{"formula": "Sr2CuPbTe4", "sg": "P2/m", "xc": "PBEsol", "lowest optical phonon at the zone centre (negative if imaginary) [cm⁻¹]": -34.89}
{"formula": "BaSn2", "sg": "P-3m1", "xc": "r2SCAN", "lowest optical phonon at the zone centre (negative if imaginary) [cm⁻¹]": 85.69}
{"formula": "Ti4ZrN4", "sg": "I4/m", "case": "on the lattice of Hf4ZrN4", "xc": "r2SCAN", "lowest optical phonon at the zone centre (negative if imaginary) [cm⁻¹]": 133.2}
{"formula": "Co2AlSi", "sg": "P4/mmm", "xc": "HSE12s", "lowest optical phonon at the zone centre (negative if imaginary) [cm⁻¹]": 219.7}
{"formula": "2H delafossite YCuO2", "case": "uniaxially strained by +1.6% along [0001]", "xc": "PBEsol", "lowest optical phonon at the zone centre (negative if imaginary) [cm⁻¹]": 42.83, "mean electronic relative permittivity": 5.054, "long-wavelength refractive index (mean over directions)": 2.248}
{"formula": "wurtzite BP", "case": "uniaxially strained by -3.6% along [0001]", "xc": "r2SCAN", "lowest optical phonon at the zone centre (negative if imaginary) [cm⁻¹]": 211.9, "mean electronic relative permittivity": 8.664, "long-wavelength refractive index (mean over directions)": 2.943, "birefringence (extraordinary less ordinary index)": 0.025, "measured": "unstrained BP (F-43m): electronic permittivity = 7.8 (300 K); unstrained BP (zincblende, F-43m): refractive index = 3.1 (300 K)"}
{"formula": "LiMn2GaO4", "sg": "I-42m", "xc": "HSE06", "remark": "not the ground state", "lowest optical phonon at the zone centre (negative if imaginary) [cm⁻¹]": 165.1}
{"formula": "GaAl2B2As5", "sg": "R3m", "xc": "r2SCAN", "lowest optical phonon at the zone centre (negative if imaginary) [cm⁻¹]": 55.23, "mean lattice thermal conductivity at 300 K [W/(m K)]": 28.38, "lattice thermal conductivity across the c axis at 300 K [W/(m K)]": 33.52, "mean lattice thermal conductivity at 300 K with a single isotope of each element [W/(m K)]": 28.86}